CaH<sub>12</sub>HfN<sub>6</sub> (No. 2) was studied in r²SCAN+rVV10, where its density equals 2.56 g/cm³, its energy above competing phases equals 42 meV/atom and its cohesive energy equals 3.92 eV/atom.

Within r2SCAN, MgAlBO4 (Pnma) is found to have a magnetic moment of 0.00 μB/atom.

Within r2SCAN, TmRu2Al (Fm-3m) (element: Al) is found to have a mean screening shift of Al 2p3/2 of 0.41 eV.

Within r2SCAN, Sc2OsB2 (Immm) is found to have a volume of 12.8 Å³/atom.

La2CI (P63/mmc) was studied in r2SCAN, where its formation energy equals -0.91 eV/atom.

Within r2SCAN, C<sub>2</sub>Na<sub>2</sub>O<sub>6</sub>Zn (No. 148) is found to have a magnetic moment of 0.00 μB/atom.

Within r2SCAN, F<sub>5</sub>HfK (No. 2) is found to have a magnetic moment of 0.00 μB/atom.

Within derived from perturbation theory for the dielectric response (r²SCAN), HfSe2Cl2 (C2/m) is found to have a largest principal refractive index of 2.59 and a largest principal Born charge of Hf of 5.10 e.

Within r²SCAN+rVV10, CuSi<sub>2</sub>Zr (No. 129) is found to have a volume of 15.4 Å³/atom.

Within PBEsol, half-Heusler ZrIrAs (F-43m) is found to have a rise of pressure for each kelvin at fixed volume and 300 K by PBEsol of 3.49 MPa/K and an absolute value of the change of pressure for each kelvin at fixed volume and 300 K by PBEsol of 3.49 MPa/K.

Within r²SCAN with spin-orbit coupling, CuITeZn (No. 156) is found to have a linear coefficient of the valence edge's spin splitting in r2SCAN of 0.06 eV Å and a valley splitting of the valence edge in r2SCAN of 0.000 meV.

IrRhS<sub>3</sub> (No. 13) was studied in r2SCAN, where its magnetic moment equals 0.00 μB/atom.